r2SCAN+rVV10//rev-vdW-DF2 run on (CH3)2NNH2(ads) on Cl-precovered Rh(111) with an Cl areal density of 6.0 × 10^14 cm⁻², periodic surface cell of 1.01 square nanometres (remark: the same calculation in rev-vdW-DF2 missed its lab check on clean surfaces; the slab's lower magnetic state isn't used) finished: Ead (negative = bound) = -1.79 eV, ΔE_ads relative to the clean surface (positive = weaker adsorption) = 0.20 eV
optB88-vdW//rev-vdW-DF2 run on AlH(CH3)2* → Al(CH3)2* + H* on the Al-terminated RuAl(100) surface with 6.5 CH3/nm² preadsorbed, periodic surface cell of 1.07 square nanometres (remark: this method puts whole depositions too far uphill; the layer rearranges into a higher form than its reference, and a lower one may exist; an adsorbed state may be short-lived) finished: energy of reaction with all species adsorbed separately = 0.61 eV
ωB97X-D3(BJ) run on gas-phase TS for protolytic formation of Ta(NH2)3Br2 from Ta(NH2)2Br3 and NH3 with release of HBr, S = 0 pathway finished: d(Ta–Br) of the breaking bond = 3.96 Å, Mayer bond order (MBO) of the Ta–Br bond being broken = 0.08, d(H–N) of the breaking bond = 1.50 Å, Mayer bond order (MBO) of the H–N bond being broken = 0.25, incipient Ta–N bond distance = 2.08 Å, Ta–N Mayer bond order (forming bond) = 0.90
r2SCAN ΔSCF on r2SCAN+rVV10 geometries run on bare monoclinic HfO2(001), surface Hf atom (bonded to 4 O, and to 2 O of the adsorbate; 0.8 Å below the adsorbate-free surface's top heavy atom) beside intact adsorbed CoCp(CO)2, coverage 0.95 per nm² (remark: its lab check passed, but had no case like this; the surface is metastable, as it has a lower form; its calibration, in a metal, may not carry over; a bond of the surface opens; less sure, as electrons probably drifted into a level that the hole pulls down; less sure for a transition metal in a compound) finished: binding energy Eb of the hafnium 4f7/2 level with respect to the vacuum level of the surface without adsorbates (calibrated to one measured line) = 22.01 eV
DD-RSH-CAM run on zinc-blende ZnSe (space group F-43m), interstitial Ag finished: r_min(Ag–Zn), charge state q = +1 = 2.65 Å
r2SCAN+rVV10 run on a shorted capacitor of polar (Pca21) Hf0.5Zr0.5O2 (001) between Ti-ended TiN(111) electrodes, 8 cation planes thick, ordered alloy, rock-salt TiN strained to fit the film, abrupt single-domain model, polarization counted from cubic fluorite, with Zr in place of all the outermost cations at its top interface, at the top electrode (remark: this method missed its lab check; includes any change in the interface's bonding) finished: effective screening length λ_eff = 0.059 Å
HISS + one-dimensional multiphonon theory with HSE06 coupling run on alpha-quartz GeO2 (space group P3121), F on O's site, net spin 1 μB at charge 0 and 0 μB at charge -1, in a metastable form at charge 0 (remark: one charge is never the lowest (negative U); it has rearranged away from the named sites; one vibration describes it poorly; near or past the s-wave limit, so it only shows fast capture; such values missed their lab check badly, and real capture can be far faster) finished: electron-capture cross section of the 0 charge state at 300 K, direct multiphonon process = 6.2e-13 cm²
r²SCAN run on amorphous InGaZnO4, O atom (bonded to 1 Ga and 2 Zn; 2.67 Å from the defect) at an O vacancy (charge +2; the missing O was bonded to 4 Zn; nearest metals Zn at 2.3 Å, Zn at 2.4 Å, Zn at 2.4 Å, Zn at 3.3 Å and Zn at 3.4 Å) (remark: not checked against measurements; a learned potential made the glass; without the cell's charged background, about 0.2 eV higher per unit of positive charge; with the core hole its sign may differ) finished: initial-state ΔBE(O 1s) vs. the O mean in the defect-free film = 0.12 eV, initial-state ΔBE(O 1s) vs. the same atom without the defect = 0.15 eV
PBEsol on r2SCAN+rVV10 geometries run on t-Hf0.5Zr0.5O2 (101) slab in vacuum (P42/nmc, 6 cation layers), indexed on a 3.6 × 3.6 × 5.2 Å cell, Hf and Zr in alternate planes, with 2 H2O taken up on each face, doped with 2 Gd for Hf and 1 O vacancy per 45 Å² cell, dopants in the second cation layer at the face with the higher vacuum level before doping (remark: the same calculation in r2SCAN+rVV10 missed its lab check; includes a lasting rearrangement of the host; includes a move of the O vacancy to the surface) finished: segregation energy relative to the film center (negative if favorable) = -0.089 eV per Gd
RPBE//rev-vdW-DF2 run on reaction ZrCpCl3* + Si* → ZrCpCl2* + SiCl* on Si-terminated ZrSi2(021) (axes c < a < b) finished: activation barrier with respect to the separately adsorbed reactants = 0.50 eV
PBE0-D3(BJ)//ωB97X-D3(BJ) run on the reactant complex of the gas-phase protolysis ZrCl4 + PH3 → Zr(PH2)Cl3 + HCl, singlet (remark: not checked against measurements) finished: ΔH(298 K) relative to separated reactants = -44.0 kJ/mol
PBE0-D3(BJ)//ωB97X-D3(BJ) run on gas-phase reaction Al(CH3)2Cl + CH3SH → Al(CH3S)(CH3)Cl + CH4 finished: H(products) − H(reactants) at 298 K = -106.6 kJ/mol
PBEsol run on α-quartz SiO2(0001) with 9.7 geminal silanols per nm², band of the Si-O stretch of O bonded to Hf and Si (mixed with the Hf-O stretch of O bonded to Hf and Si; one mode per cell) at the reacting site after the step O-H* + HfCl4 → O-HfCl3* + HCl, slab model with a cell area of 1.4 nm² (remark: not checked against measurements; the product may have lower forms) finished: IR band intensity per simulation cell (electric field along the surface normal) = 200 km/mol
optB88-vdW//rev-vdW-DF2 run on Ru(CH2CHCH2)2(cod) adsorbed on Ru(0001) precovered with 7.5 NH per nm², 1.59 nm² cell, cod: 1,5-cyclooctadiene (remark: the same calculation in rev-vdW-DF2 missed its lab check on clean surfaces; it may split as it lands; the layer has a lower arrangement that the search missed; it binds differently on the clean surface) finished: ΔE_ads relative to the clean surface (positive = weaker adsorption) = 0.39 eV
ωB97M-V//ωB97X-D3(BJ) run on the gas-phase protolysis MoCp2Cl2 + N2H4 → Mo(NH2NH)CpCl2 + CpH (remark: this method missed its lab check on activation energies; a far lower saddle may exist) finished: enthalpy change from the isolated reactants to the transition state of step 2 of 2 on the S = 1 surface at 298 K = 83.3 kJ/mol
r2SCAN-D4//ωB97X-D3(BJ) run on gaseous MoCl2(NCMe), name: (acetonitrile)dichloromolybdenum (remark: not checked against measurements; a ground state's spin is unsure; the ion may have a lower form) finished: adiabatic EA = 1.61 eV